Computed values

According to DFT-r2SCAN, the Σ3 (110) twist grain boundary in bcc Mo (pulled along its normal at 0 K with the lateral lattice held, 39-site bicrystal 2.7 Å across at its narrowest with boundaries 15 Å apart, 450 eV cutoff) has an average lateral stress at the peak of the normal stress, tension taken as positive of 21.7 GPa and a shear component of the traction on the boundary plane at the maximum normal stress of 0.1 GPa.